compound  symmetry  system  functional  remark  net magnetic moment μ [Bohr magnetons per atom]  experimental value
CrSiSe3  R-3  -  r2SCAN+rVV10  -  0.60  -
plutonium diselenide  P4/nmm  -  r2SCAN  -  1.64  -
MnFe8Co3Ni4  P4mm  -  r2SCAN  -  2.03  -
Zr2IrCo  R-3m  +2.25% [110]/[001] shear strain  r2SCAN  -  0.00  -
Ti4Mn3Ru  Pmmm  -1.6% biaxial strain in the (001) plane  MVS  doubtful  0.34  -
Mn3Sn  Fm-3m  uniaxial strain ∥ [001]: -1.5%  BLYP  not the ground state  1.64  -
Cr3Al4  I4/mmm  -  r2SCAN  -  0.29  -
C20H14MnS10  P-1  -  r2SCAN  -  0.07  -
Fe5Co6Ga  Immm  -  PBEsol  -  1.92  -
Mn6Si  R-3m  -  r2SCAN+rVV10  doubtful: the run may have ended in a false, metastable or unconverged electronic or spin state  3.11  -
MnFePd2  I4/mmm  in the unit cell of TiFePd2  HSE06  -  2.05  -
Ba2CoAu  R3m  -  r2SCAN  -  0.37  -
CsRbIrCl4Br2  I-4m2  -  PBEsol  -  0.11  -
MnPt4Pd3  I4/mmm  -  PBEsol  -  0.58  -
Ti2VIr2CoAl2  I-4  -  BEEF-vdW  -  0.39  -
GdLiS2  R-3m  on the lattice of GdInS2  MS1  -  1.75  -
hematite (diiron trioxide)  -  at 10 GPa  HLE17  doubtful: the result may owe much to the strain of another method's geometry  1.92  Fe2O3 (α (hematite), R-3c) at ambient pressure: saturation moment per atom 0.002 μB (in a saturating field, along perpendicular to [111], weak ferromagnetic moment of canted antiferromagnet)
Cu2MnGeSe4  I-42m  -  PBEsol  -  0.59  -
Eu2PBr  R-3m  -  BEEF-vdW  -  3.50  -
MnHg3Se4  P-43m  (111)-plane biaxial strain: -0.5%  r2SCAN+rVV10  -  0.62  -
manganese aluminum  Pm-3m  (110)-plane biaxial strain: -0.5%  HSE06  -  1.77  -
NiMn2S4  C2/m  -  TASK  not the ground state; doubtful  0.82  -
TiV2Ta3Ge3  Amm2  +2.25% [001]/[100] shear strain  PBEsol  -  0.24  -
zinc iron oxide  I41/amd  -  r2SCAN  -  0.00  -
CdMnSi  P4/nmm  -  LDA  not the ground state  0.61  -
MnFe5Tl4  P4/mmm  in the unit cell of MnFe5Al4  HISS  doubtful: the cell isn't fully relaxed  1.77  -
Mn3Pt2PdNi6  Pmm2  -  r2SCAN  -  1.34  -
FeNi2Ga  Fm-3m  collinear uudd ordering  mTASK  -  0.00  FeNi2Ga (orthorhombic martensite): saturation moment per atom 0.792 μB (5 K)
KBe3MnF9  P-6c2  -  PBE+U  -  0.36  -
Mn2Zr2CSi2  I4/mmm  -  PBEsol  -  0.26  -
O'3-sodium nickel dioxide  -  -  LDA  -  0.25  -
EuNiPb3  I4mm  -  r2SCAN  -  1.40  -